Computed values

Crystal  Space group  System  Method  Result  observed
Ge5 Sn1  P3m1  external pressure of 1.5 GPa  GGA-PBE  average volume per atom 25.3 Å^3/atom  -
Ba1 O6 Sr1 Ti1 Zr1  Pmm2  uniaxially strained by -2.4% along [001], zero transverse strain  GGA-PBEsol  average electron effective mass 0.58 m₀  -
CdHgI4  -  sheet  GGA-PBE  average nearest-neighbor distance 3.042 Å; z$_{max}$ − z$_{min}$ of the atomic positions 3.466 Å; length of lattice vector a 4.344 Å; lattice parameter b 7.562 Å; average of the 3 shortest interatomic distances from the I site 3.053 Å  -
Mn2 O8 W1 Zr1  Amm2  -  r²SCAN  total magnetic moment per atom 0.67 μB/atom  -
Ge2 Hf1 O8 Zr1  I$\bar{4}$m2  -  HSE06@PBE  theoretical minimum vertical band gap 6.206 eV  -
Pb2SO5  C2/m  -1% uniaxial strain along [010]  GGA-PBE  longest Pb–neighbour distance in the first coordination sphere 2.798 Å; average lateral strain 0.216 %  -
Al1 Ga1 P1 Sb1  Pmm2  -  SevenNet-0 (machine-learned potential)  compression modulus 59 GPa  -
rock-salt MgSe  -  -  GGA-PBE  theoretical bandgap energy 1.77 eV  MgSe (zinc blende, F-43m): band gap = 4.05 eV (300 K)